According to r2SCAN+rVV10, a Pca2_1 ZrO2 (101) slab in vacuum (8 cation layers) (polar direction [001], 1×2 periodicity, OH⁻/H⁺ adsorbed on the positive/negative surface, 3 of each ion per 74 Å² cell) (remark: not checked against measurements; sensitive to the arrangement of H) has an E_vac at the face with positive polarisation charge referenced to E_vac at the face with negative polarisation charge of 0.92 eV and a ΔIP vs. bare film (bulk VBM reference, mean of both surfaces) of -0.80 eV.
According to LDA on r2SCAN+rVV10 geometries, a Pca2_1 HfO2 (111) slab in vacuum (5 cation layers) (c as polar axis, positive polar surface functionalized with OH⁻ and negative one with H⁺, areal density 1 per 45 Å² each) (remark: not checked against measurements; sensitive to the arrangement of H) has an E_vac at the face with positive polarisation charge referenced to E_vac at the face with negative polarisation charge of 0.44 eV.
At the r2SCAN on r2SCAN+rVV10 geometries level, a (0001)-cut slab of B4 (wurtzite, P63mc) GaN with 2 cationic layers and vacuum on both sides (2×2 in-plane cell, positive termination decorated with F⁻ and negative termination with H⁺, 3 of each per 35 Å²) (remark: not checked against measurements; sensitive to the arrangement of H) shows an E_vac at the face with positive polarisation charge referenced to E_vac at the face with negative polarisation charge of 2.94 eV.
At the r2SCAN on r2SCAN+rVV10 geometries level, a free-standing (011) film of 10 cation layers cut from polar orthorhombic (Pca21) Hf0.5Zr0.5O2 (polar axis c, Hf and Zr in alternate planes, bare) (remark: not checked against measurements; it may have no barrier to the lower form; only metastable) shows an E_vac at the face with positive polarisation charge referenced to E_vac at the face with negative polarisation charge of -2.46 eV.
According to r2SCAN+rVV10, a (0001)-cut slab of B4 (wurtzite, P63mc) AlN with 6 cationic layers and vacuum on both sides (2×2 in-plane cell, positive termination decorated with Cl⁻ and negative termination with H⁺, 3 of each per 33 Å²) (remark: not checked against measurements; sensitive to the arrangement of H) has an E_vac at the face with positive polarisation charge referenced to E_vac at the face with negative polarisation charge of 4.43 eV.
At the LDA on r2SCAN+rVV10 geometries level, a (0001)-cut slab of B4 (wurtzite, P63mc) ZnO with 6 cationic layers and vacuum on both sides (2×2 in-plane cell, positive termination decorated with F⁻ and negative termination with H⁺, 2 of each per 36 Å²) (remark: not checked against measurements; sensitive to the arrangement of H) shows an E_vac at the face with positive polarisation charge referenced to E_vac at the face with negative polarisation charge of 2.19 eV.